DFT results

compound; system; method; remark; result
amorphous InGaZnO4; "O atom (bonded to 1 In, 1 Ga and 2 Zn; 3.19 Å from the defect) at interstitial H (charge -1; as a hydroxyl; nearest metals Ga at 2.4 Å, Ga at 2.5 Å, Zn at 2.8 Å, Ga at 2.9 Å and Ga at 3.1 Å)"; HSE06 on r2SCAN geometries; "such values missed their lab check; a learned potential made the glass; metals trap two of the electrons, and in HSE06 such forms are almost never as stable as charge +1"; C_Q (e²qQ/h) of ¹⁷O 2.78 MHz
amorphous InGaO_x (In/Ga = 3/1); O atom (bonded to 4 In at 2.10 to 2.30 Å), melt-quench model no. 3, without defects; HSE06 on r2SCAN geometries; "such values missed their lab check; a learned potential made the glass"; C_Q (e²qQ/h) of ¹⁷O 2.78 MHz
amorphous In-Ga-Zn oxide (In:Ga:Zn = 1:2:1); "O atom (bonded to 3 Ga; 3.78 Å from the defect) at an O vacancy holding one H (charge -1; as H on metal; the missing O was bonded to 2 In and 1 Ga; nearest metals Ga at 1.6 Å, In at 1.9 Å, In at 2.3 Å, In at 3.2 Å and Zn at 3.3 Å)"; HSE06 on r2SCAN geometries; "such values missed their lab check; a learned potential made the glass; metals trap two of the electrons, and in HSE06 such forms are almost never as stable as charge +1"; C_Q (e²qQ/h) of ¹⁷O 6.16 MHz
amorphous oxide with a metal composition of In:Ga:Zn = 4:2:3; O atom (bonded to 2 In and 2 Zn at 1.98 to 2.22 Å), melt-quench model no. 2, without defects; r2SCAN with semicore states; "such values missed their lab check; a learned potential made the glass"; C_Q (e²qQ/h) of ¹⁷O 1.48 MHz
amorphous InGaO_x (In/Ga = 1/5); "O atom (bonded to 3 Ga; 2.77 Å from the defect) at an O vacancy (charge +2; the missing O was bonded to 3 Ga; nearest metals Ga at 2.0 Å, Ga at 2.1 Å, Ga at 2.5 Å, In at 3.0 Å and Ga at 3.3 Å)"; DFT (r2SCAN); "such values missed their lab check; a learned potential made the glass"; "C_Q (e²qQ/h) of ¹⁷O 5.88 MHz; EFG asymmetry parameter η 0.38"
amorphous oxide with a metal composition of In:Ga:Zn = 5:1:3; "O atom (bonded to 3 In and 1 Zn; 3.40 Å from the defect) at interstitial H (charge -1; as H on metal; nearest metals In at 1.9 Å, In at 1.9 Å, In at 2.5 Å, In at 2.8 Å and Zn at 3.3 Å)"; DFT (r2SCAN); "such values missed their lab check; a learned potential made the glass; usually not the lowest form at this charge"; "C_Q (e²qQ/h) of ¹⁷O -3.53 MHz; EFG asymmetry parameter η 0.39"
amorphous InZnO_x (In/Zn = 1/5); "O atom (bonded to 1 In and 3 Zn; 3.56 Å from the defect) at an O vacancy holding one H (charge +1; as H on metal; the missing O was bonded to 4 Zn; nearest metals Zn at 1.9 Å, Zn at 2.0 Å, Zn at 2.0 Å, Zn at 2.8 Å and Zn at 3.1 Å)"; LAK on r2SCAN geometries; "such values missed their lab check; a learned potential made the glass; the sign means little, as η is near 1"; C_Q (e²qQ/h) of ¹⁷O 2.17 MHz
amorphous In-Ga-Zn oxide (In:Ga:Zn = 3:2:1); "O atom (bonded to 3 In; to 3 In and 1 Ga without the defect; 3.63 Å from the defect) at an O vacancy (charge +2; the missing O was bonded to 2 In and 1 Ga; nearest metals In at 2.2 Å, Ga at 2.3 Å, In at 2.6 Å, In at 3.0 Å and Ga at 3.4 Å)"; DFT (r2SCAN); "such values missed their lab check; a learned potential made the glass; the sign means little, as η is near 1"; "C_Q (e²qQ/h) of ¹⁷O 4.47 MHz; EFG asymmetry parameter η 0.94"
glassy In2O3; O atom (bonded to 3 In at 2.03 to 2.15 Å), melt-quench model no. 3, without defects; DFT (r2SCAN); "such values missed their lab check; a learned potential made the glass"; "C_Q (e²qQ/h) of ¹⁷O 3.63 MHz; EFG asymmetry parameter η 0.46"
amorphous oxide with a metal composition of In:Ga:Zn = 1:1:2; "O atom (bonded to 1 Ga and 2 Zn; 3.71 Å from the defect) at interstitial H (charge -1; as a hydroxyl; nearest metals Ga at 2.3 Å, Zn at 2.4 Å, Zn at 2.5 Å, Zn at 2.5 Å and In at 3.1 Å)"; DFT (r2SCAN); "such values missed their lab check; a learned potential made the glass; it may ionize in a larger cell; metals trap two of the electrons, and in HSE06 such forms are almost never as stable as charge +1"; "C_Q (e²qQ/h) of ¹⁷O 5.05 MHz; EFG asymmetry parameter η 0.47"
amorphous In-Zn oxide (In:Zn = 2:1); O atom (bonded to 2 In and 2 Zn at 1.94 to 2.14 Å), defect-free, quenched sample 1; HSE06 on r2SCAN geometries; "such values missed their lab check; a learned potential made the glass; the sign means little, as η is near 1"; C_Q (e²qQ/h) of ¹⁷O -2.52 MHz
amorphous GaZnO_x (Ga/Zn = 1/1); "O atom (bonded to 4 Zn; 3.93 Å from the defect) at an O vacancy holding two H (charge +2; as one H on metal and a hydroxyl; the missing O was bonded to 2 Ga and 1 Zn; nearest metals Ga at 1.7 Å, Ga at 2.1 Å, Zn at 2.2 Å, Zn at 3.3 Å and Zn at 3.5 Å)"; HSE06 on r2SCAN geometries; "such values missed their lab check; a learned potential made the glass"; C_Q (e²qQ/h) of ¹⁷O 1.86 MHz
amorphous InGaO_x (In/Ga = 1/1); "O atom (bonded to 3 In; to 4 In without the defect; 3.96 Å from the defect) at an O vacancy (charge +2; the missing O was bonded to 2 In and 1 Ga; nearest metals In at 2.1 Å, Ga at 2.5 Å, In at 2.6 Å, In at 3.2 Å and In at 3.3 Å)"; DFT (r2SCAN); "such values missed their lab check; a learned potential made the glass; includes a lasting rearrangement of the glass; the sign means little, as η is near 1"; "C_Q (e²qQ/h) of ¹⁷O 2.97 MHz; EFG asymmetry parameter η 0.93"
amorphous GaZnO_x (Ga/Zn = 1/5); O atom (bonded to 2 Ga and 2 Zn at 1.86 to 2.06 Å), melt-quench model no. 2, without defects; r2SCAN with semicore states; "such values missed their lab check; a learned potential made the glass"; C_Q (e²qQ/h) of ¹⁷O -2.08 MHz
amorphous In-Ga-Zn oxide (In:Ga:Zn = 3:1:2); "O atom (bonded to 3 In and 1 Zn; 3.83 Å from the defect) at interstitial H (charge -1; as H on metal; nearest metals Ga at 1.7 Å, In at 1.9 Å, Zn at 2.2 Å, Ga at 3.0 Å and In at 3.4 Å)"; HSE06 on r2SCAN geometries; "such values missed their lab check; a learned potential made the glass; the structure isn't a minimum in HSE06; usually not the lowest form at this charge"; C_Q (e²qQ/h) of ¹⁷O 2.10 MHz
amorphous oxide with a metal composition of In:Ga:Zn = 2:1:1; O atom (bonded to 1 In, 1 Ga and 1 Zn at 1.85 to 2.11 Å), melt-quench model no. 2, without defects; DFT (r2SCAN); "such values missed their lab check; a learned potential made the glass"; "C_Q (e²qQ/h) of ¹⁷O 5.19 MHz; EFG asymmetry parameter η 0.47"
amorphous In-Ga-Zn oxide (In:Ga:Zn = 2:2:1); "O atom (bonded to 1 In and 2 Ga; 3.81 Å from the defect) at interstitial H (charge +1; as a hydroxyl; nearest metals Ga at 2.4 Å, In at 2.5 Å, Ga at 2.5 Å, Zn at 2.6 Å and Ga at 2.9 Å)"; LAK on r2SCAN geometries; "such values missed their lab check; a learned potential made the glass"; C_Q (e²qQ/h) of ¹⁷O 3.68 MHz
amorphous In-Ga-Zn oxide (In:Ga:Zn = 4:1:1); O atom (bonded to 2 In, 1 Ga and 1 Zn at 2.04 to 2.22 Å), defect-free, quenched sample 4; HSE06 on r2SCAN geometries; "such values missed their lab check; a learned potential made the glass"; C_Q (e²qQ/h) of ¹⁷O 3.27 MHz
amorphous GaZnO_x (Ga/Zn = 5/1); "O atom (bonded to 3 Ga; 2.90 Å from the defect) at an O vacancy holding one H (charge -1; as H on metal; the missing O was bonded to 2 Ga and 2 Zn; nearest metals Ga at 1.4 Å, Ga at 1.7 Å, Ga at 2.1 Å, Ga at 3.0 Å and Ga at 3.6 Å)"; LAK on r2SCAN geometries; "such values missed their lab check; a learned potential made the glass; metals trap two of the electrons, and in HSE06 such forms are almost never as stable as charge +1"; C_Q (e²qQ/h) of ¹⁷O 6.16 MHz
amorphous In-Zn oxide (In:Zn = 1:1); "O atom (bonded to 3 In and 1 Zn; 3.77 Å from the defect) at interstitial H (charge -1; as a hydroxyl; nearest metals In at 2.6 Å, Zn at 2.6 Å, In at 2.6 Å, Zn at 2.7 Å and In at 2.9 Å)"; HSE06 on r2SCAN geometries; "such values missed their lab check; a learned potential made the glass; it may ionize in a larger cell; metals trap two of the electrons, and in HSE06 such forms are almost never as stable as charge +1"; C_Q (e²qQ/h) of ¹⁷O -2.11 MHz
amorphous InZnO_x (In/Zn = 5/1); "O atom (bonded to 2 In and 1 Zn; 1.77 Å from the defect) at interstitial H (charge -1; as a hydroxyl; nearest metals Zn at 2.1 Å, In at 2.5 Å, In at 2.5 Å, In at 2.6 Å and In at 3.2 Å)"; HSE06 on r2SCAN geometries; "such values missed their lab check; a learned potential made the glass; it may ionize in a larger cell; metals trap two of the electrons, and in HSE06 such forms are almost never as stable as charge +1"; C_Q (e²qQ/h) of ¹⁷O 4.67 MHz
amorphous oxide with a metal composition of In:Ga:Zn = 1:3:6; O atom (bonded to 2 Ga and 1 Zn at 1.83 to 1.96 Å), melt-quench model no. 1, without defects; HSE06 on r2SCAN geometries; "such values missed their lab check; a learned potential made the glass"; C_Q (e²qQ/h) of ¹⁷O 6.29 MHz
amorphous GaZnO_x (Ga/Zn = 2/1); "O atom (bonded to 2 Ga and 1 Zn; to 2 Ga and 2 Zn without the defect; 2.89 Å from the defect) at an O vacancy holding one H (charge -1; as H on metal; the missing O was bonded to 2 Ga and 1 Zn; nearest metals Ga at 1.3 Å, Ga at 2.0 Å, Zn at 2.1 Å, Ga at 3.1 Å and Ga at 3.3 Å)"; HSE06 on r2SCAN geometries; "such values missed their lab check; a learned potential made the glass; metals trap two of the electrons, and in HSE06 such forms are almost never as stable as charge +1; the sign means little, as η is near 1"; C_Q (e²qQ/h) of ¹⁷O 4.45 MHz
amorphous oxide with a metal composition of In:Ga:Zn = 2:3:1; "O atom (bonded to 2 In and 1 Ga; 2.57 Å from the defect) at an O vacancy holding two H (charge 0; as two H on metals; the missing O was bonded to 1 In and 2 Ga; nearest metals Ga at 1.8 Å, In at 2.1 Å, Ga at 2.5 Å, Zn at 3.3 Å and Ga at 3.4 Å)"; DFT (r2SCAN); "such values missed their lab check; a learned potential made the glass"; "C_Q (e²qQ/h) of ¹⁷O 5.04 MHz; EFG asymmetry parameter η 0.30"
amorphous In-Ga oxide (In:Ga = 1:2); O atom (bonded to 1 In and 2 Ga at 1.89 to 2.05 Å), defect-free, quenched sample 2; LAK on r2SCAN geometries; "such values missed their lab check; a learned potential made the glass"; C_Q (e²qQ/h) of ¹⁷O 4.63 MHz
amorphous oxide with a metal composition of In:Ga:Zn = 1:3:2; O atom (bonded to 2 Ga and 1 Zn at 1.83 to 2.04 Å), melt-quench model no. 3, without defects; DFT (r2SCAN); "such values missed their lab check; a learned potential made the glass; the sign means little, as η is near 1"; "C_Q (e²qQ/h) of ¹⁷O -4.63 MHz; EFG asymmetry parameter η 0.96"
amorphous oxide with a metal composition of In:Ga:Zn = 10:1:1; O atom (bonded to 4 In at 2.17 to 2.27 Å), melt-quench model no. 4, without defects; HSE06 on r2SCAN geometries; "such values missed their lab check; a learned potential made the glass"; C_Q (e²qQ/h) of ¹⁷O 3.02 MHz
amorphous InGaO_x (In/Ga = 2/1); "O atom (bonded to 2 In and 1 Ga; 3.82 Å from the defect) at an O vacancy holding two H (charge 0; as two H on metals; the missing O was bonded to 3 In and 1 Ga; nearest metals Ga at 1.9 Å, In at 2.2 Å, In at 2.3 Å, In at 2.5 Å and In at 3.4 Å)"; HSE06 on r2SCAN geometries; "such values missed their lab check; a learned potential made the glass"; C_Q (e²qQ/h) of ¹⁷O 5.42 MHz
amorphous oxide with a metal composition of In:Ga:Zn = 3:1:1; O atom (bonded to 4 In at 2.09 to 2.48 Å), melt-quench model no. 4, without defects; DFT (r2SCAN); "such values missed their lab check; a learned potential made the glass"; "C_Q (e²qQ/h) of ¹⁷O -2.79 MHz; EFG asymmetry parameter η 0.31"
glassy Ga2O3; "O atom (bonded to 3 Ga; 3.92 Å from the defect) at an O vacancy (charge 0; the missing O was bonded to 4 Ga; nearest metals Ga at 1.4 Å, Ga at 2.0 Å, Ga at 2.1 Å, Ga at 2.2 Å and Ga at 3.4 Å)"; HSE06 on r2SCAN geometries; "such values missed their lab check; a learned potential made the glass"; C_Q (e²qQ/h) of ¹⁷O 6.97 MHz